A 2D sheet of TaO₂I [Cmcm, no. 63] (1 monolayer) was studied in LDA (remark: doubtful: it includes the strain energy of another functional's geometry), where its ΔE_f equals -2.52 eV per atom. lanthanum silver gold silicide (La₂AgAuSi₂) [C2/m, no. 12] was studied in PET-OMAD-S (machine-learned potential), where its ΔE_f equals -0.75 eV per atom. Within PBEsol+D3, Na₂Sb₂SeS₃ [Pm, no. 6] (remark: doubtful: it includes the strain energy of another functional's geometry) is found to have a ΔE_f of -0.81 eV per atom. Rb5Cl4I [I4/mmm] was studied in r²SCAN, where its ΔE_f equals -2.11 eV per atom. Y₂Pt₁₀AlGa₃ intermetallic [Amm2, no. 38] was studied in SOGGA11 (remark: doubtful: it includes the strain energy of another functional's geometry), where its ΔE_f equals -0.87 eV per atom. Ti4Nb3MoFe4 [P2/m] was studied in MACE-MPA-0 (machine-learned potential), where its ΔE_f equals -0.02 eV per atom. BaCoSeSO8 [Cm] was studied in r²SCAN, where its ΔE_f equals -1.68 eV per atom. Within rev-vdW-DF2, Sc₃Au₂Ga₄ intermetallic [C2/m, no. 12] (remark: doubtful: it includes the strain energy of another functional's geometry) is found to have a ΔE_f of -0.70 eV per atom.